Calculated properties

Task: estimate the r²SCAN result for VPSe (Immm) (remark: doubtful).
Answer: ΔH$_f$ -0.62 eV per atom

Q: What does SOGGA give for Ru5Ge (P2/m)?
A: The ΔH$_f$ is 0.05 eV per atom.

Task: estimate the r²SCAN+SOC result for Al$_4$In$_2$P$_3$Sb$_3$ (P3m1) (remark: doubtful: it includes the strain energy of another functional's geometry).
Answer: ΔH$_f$ -0.36 eV per atom

Task: estimate the optB88-vdW result for NaO$_3$At (R3c) (remark: doubtful: it includes the strain energy of another functional's geometry).
Answer: ΔH$_f$ -1.17 eV per atom